{"formula": "Cu2Ta3", "sg": "I4/mmm", "xc": "PBEsol", "elastic constant C33 [GPa]": 304.1, "elastic constant C44 [GPa]": 81.65, "Poisson's ratio (Hill average)": 0.337, "longitudinal speed of sound in a polycrystal [km/s]": 4.498, "transverse speed of sound in a polycrystal [km/s]": 2.230, "elastic Debye temperature [K]": 300.1}
{"formula": "TiNbPd8", "sg": "P4/m", "xc": "r2SCAN", "lattice constant a [Å]": 6.264, "lattice constant c [Å]": 3.844, "density [g/cm³]": 10.92, "mean distance to the nearest neighbour [Å]": 2.745, "shortest distance from Ti to its first shell of neighbours [Å]": 2.738, "longest distance from Ti to its first shell of neighbours [Å]": 2.810}
{"formula": "NiLaMg2Ba", "sg": "P4/mmm", "xc": "SevenNet-l3i5 (machine-learned potential)", "elastic constant C44 [GPa]": 7.17, "Poisson's ratio (Hill average)": 0.340, "longitudinal speed of sound in a polycrystal [km/s]": 3.425, "transverse speed of sound in a polycrystal [km/s]": 1.685, "elastic Debye temperature [K]": 179.2}
{"formula": "Sn2Pb4S3Se3", "sg": "Cm", "xc": "LDA", "formation energy [eV per atom]": -0.55}
{"formula": "CuPdPtV", "sg": "F-43m", "xc": "LDA", "density of states within about 0.2 eV of the Fermi level [states/eV per atom]": 1.233, "mean Fermi velocity [10⁵ m/s]": 1.967}
{"formula": "AlInCaSe4", "sg": "I-4", "case": "biaxial ε_∥ = -1%, (100) plane", "xc": "GLLB-SC", "mean electron effective mass [electron masses]": 0.34}
{"formula": "Cd2HgSe3", "sg": "I4/mmm", "xc": "HSE06", "remark": "doubtful: it includes the strain energy of another functional's geometry", "formation energy [eV per atom]": -0.42}
{"formula": "BiYO2Se", "sg": "Cmcm", "xc": "PET-OMAD-S (machine-learned potential)", "volume [Å³ per atom]": 17.5}
{"formula": "Hf4Se5S3", "sg": "Pm", "case": "Pm atomic arrangement with 46% mixed pairs", "xc": "RS-DDH", "calculated band gap [eV]": 1.15}
{"formula": "Cu2MgF6", "sg": "P-31m", "xc": "LDA", "density of states within about 0.2 eV of the Fermi level [states/eV per atom]": 0.882, "spin polarisation near the Fermi level [%]": -99.99, "largest spin moment on one atom [μB]": 0.706}
{"formula": "Pb4Ni3Pt2", "sg": "P3m1", "case": "pressurized to 6 GPa", "xc": "r2SCAN", "change in volume [%]": -4.581}
{"formula": "Ir3Co4", "sg": "R3m", "xc": "HSEsol", "net magnetic moment [μB per atom]": 1.23}
{"formula": "Ru6FeW", "sg": "P4/mmm", "xc": "MACE-MPA-0 (machine-learned potential)", "remark": "not the ground state", "elastic Debye temperature [K]": 475.8}
{"formula": "LaBa2SbO6", "sg": "R-3", "case": "under biaxial strain of -1.5% in the (0001) plane, other dimensions fixed", "xc": "LDA", "calculated smallest direct gap [eV]": 4.279}
{"formula": "Cs2Li2NiPdSe4", "sg": "Pmm2", "xc": "BLYP", "remark": "doubtful: it includes the strain energy of another functional's geometry", "formation energy [eV per atom]": -0.81}
{"formula": "PbZr4SiN2", "sg": "P2/m", "case": "at the lattice parameters of Ti4PbSiN2", "xc": "HSE06", "calculated band gap [eV]": 0.00}